Benchmark for MnHfF6 (Fm-3m)

Density: experiment: 4.25 g/cm³ (X-ray density, X-ray powder diffraction) | calculated: r2SCAN+U+rVV10 4.18 g/cm³; DFT-HSE06 4.12 g/cm³; r2SCAN+U 4.15 g/cm³; DFT-r2SCAN 4.17 g/cm³; DFT-PBE 4.063 g/cm³